rhombohedral Cd3GeI8 (R-3m, No. 166)
functional: TPSS
remark: doubtful: it includes the strain energy of another functional's geometry
E_mix (ref. GeI2 and CdI2, both R-3m): 3.532 meV per atom